Computed values

r2SCAN+rVV10 gives AlMe2Cl adsorbed on β-Si3N4(0001) with 6.0 Si-H and 6.0 NH per nm² (molecularly adsorbed at 0.67 per nm²) (remark: not checked against measurements; counts from the monomer, though the vapour can be largely dimers) an adsorption energy (negative if bound) of -1.14 eV.
rev-vdW-DF2 gives CH<sub>2</sub>NH(ads) on CoSi<sub>2</sub>(111) with Si termination (remark: this method missed its lab check) an adsorption energy (negative if bound) of -1.62 eV and a formation energy (against CH4(g), NH3(g) and H2(g)) of 0.78 eV.